First-principles data

Crystal, Symmetry, Case, Method, Calculated minimum direct band gap [eV]
rhombohedral TlGaF6, R-3, "+3% biaxial strain parallel to (0001), zero out-of-plane strain", DFT-PBEsol, 2.829